DFT results

## monoclinic Ge₂WSe₇ in No. 7
r2SCAN meta-GGA results
E_form: -0.3 eV atom⁻¹

## triclinic WNbSrO₆ in No. 2
r2SCAN meta-GGA results
crystal density: 6.53 g/cm³
energy relative to competing phases: 49 meV per atom
energy of cohesion: 6.52 eV atom⁻¹
electronic DOS g(EF): 0.16 per eV per atom